{"formula": "tetragonal Sr2Ag2TeSeF2", "sg": "P4mm, no. 99", "xc": "r²SCAN", "rms displacement along one axis at 298 K (Ag) [Å]": 0.148, "rms displacement along one axis at 298 K (Sr) [Å]": 0.101, "rms displacement along one axis at 298 K (Te) [Å]": 0.103, "rms displacement along one axis at 298 K (Se) [Å]": 0.104, "rms displacement along one axis at 298 K (F) [Å]": 0.108}
{"formula": "cubic ordered ZnTe0.25Se0.75", "sg": "P-43m, no. 215", "xc": "r²SCAN+rVV10", "rms displacement along one axis at 298 K (Zn) [Å]": 0.117, "rms displacement along one axis at 298 K (Te) [Å]": 0.100, "rms displacement along one axis at 298 K (Se) [Å]": 0.100}